Simulation summary

LaIrGe2Sn (I4mm) by LDA → volume per atom 20.8 A^3/atom
hexagonal WN (No. 187) by PET-OMat-S (machine-learned potential) → lowest Γ-point phonon frequency excluding acoustic modes (imaginary reported as negative) 324.5 cm-1
β-cristobalite SiO2 (No. 122) by TASK → computed band-gap energy 8.94 eV [expt.: SiO2 (phase not stated): band gap = 9.0 eV (indirect)]
tetragonal MgAl2Se4 (No. 121) by LDA → computed band-gap energy 1.86 eV
tetragonal ScCo2NiC (No. 123) by MS-PBEl → computed band-gap energy 0.00 eV
LaZnSi (I41md) by HSE → N(E) within ~0.2 eV of E_F 0.494 states/eV per atom
Ag3Ga2 (P-3m1) by PET-OMat-S (machine-learned potential) → ΔE_f 0.03 eV atom⁻¹
monoclinic LiHgI3 (No. 12) by r²SCAN → ΔE_f -0.89 eV atom⁻¹